DFT results

- amorphous HfO<sub>2</sub> with 6.7×10¹⁴ OH/cm², reaction O-H* + Hf(NMe2)4 → O-Hf(NMe2)3* + HNMe2 (Hf(NMe2)4 = tetrakis(dimethylamido)hafnium) at a full inhibitor layer of 1,2,4-triazole (bound by triazole + OH* → C2H2N3* + H2O; 4.2 per nm²), less one molecule per cell,, lateral cell area: 1.19 nm²: optB88-vdW//r2SCAN+rVV10 (remark: not checked against measurements; one patch of a glass that a learned potential made; the top may be a constrained point on the way into the layer) transition-state energy (relative to the separated reactants) -0.61 eV, activation barrier (from the adsorbed state) 0.75 eV, shift of the transition-state energy by the inhibitor (inhibited less uninhibited surface, each at its best site) 1.41 eV